First-principles data

r²SCAN predicts that paramelaconite (Cu4O3) has a highest mode slope of 6.8 cm-1/GPa, a highest mode Gruneisen parameter of 1.36, a least Gruneisen parameter of modes from 50 cm-1 of -0.6 and a bulk modulus of 132 GPa.

r²SCAN gives Sr2GeO4 (P21/c) a highest mode slope of 5.2 cm-1/GPa, a highest mode Gruneisen parameter of 0.57, a least Gruneisen parameter of modes from 50 cm-1 of 0.3 and a bulk modulus of 87 GPa.